{"compound": "MnCoSeTe", "system": "sheet", "method": "PBE", "remark": "doubtful", "net magnetization [μ_B/atom]": 0.44}
{"compound": "KCuVN2", "space_group": "P-4m2", "system": "uniaxially strained by +2% along [110], zero transverse strain", "method": "PBEsol", "net magnetization [μ_B/atom]": 0.19}
{"compound": "MnFeO3", "space_group": "R3c", "system": "3 GPa", "method": "PBEsol", "net magnetization [μ_B/atom]": 1.39}
{"compound": "FeRuCo3Ni3", "space_group": "P-4m2", "system": "-1% strain applied along the [100] axis", "method": "PBE", "net magnetization [μ_B/atom]": 1.28}
{"compound": "zeta-MnZn13", "method": "LDA (VWN)", "net magnetization [μ_B/atom]": 0.07}
{"compound": "CoNiSi", "space_group": "P6_3/mmc", "system": "lattice parameters set to PdNiSi values", "method": "LDA", "net magnetization [μ_B/atom]": 0.00}
{"compound": "inverse Heusler Mn2RuSi", "space_group": "F-43m", "method": "PBE", "remark": "doubtful", "net magnetization [μ_B/atom]": 0.50}
{"compound": "BiRuFe2O6", "space_group": "R3", "system": "(0001) plane strained biaxially by +1%", "method": "PBEsol", "remark": "doubtful", "net magnetization [μ_B/atom]": 0.10}